First-principles data

[DFT-r2SCAN] Sr2Pt4Sn3As (space group P-4m2): mean Bader charge (Sr) = 1.45 e, mean Bader charge (Pt) = -1.12 e, mean Bader charge (Sn) = 0.57 e, mean Bader charge (As) = -0.14 e
[r2SCAN+rVV10] Ba2ZnGaN (space group #11): mean Bader charge (Ba) = 1.26 e, mean Bader charge (Zn) = -0.01 e, mean Bader charge (Ga) = -0.84 e, mean Bader charge (N) = -1.69 e
[r2SCAN+rVV10] Sr3Y4S8 (space group #12): mean Bader charge (Sr) = 1.45 e, mean Bader charge (Y) = 1.91 e, mean Bader charge (S) = -1.50 e
[DFT-r2SCAN] CaLaRhGe2 (space group #12): mean Bader charge (Ca) = 1.36 e, mean Bader charge (La) = 1.54 e, mean Bader charge (Rh) = -1.06 e, mean Bader charge (Ge) = -0.92 e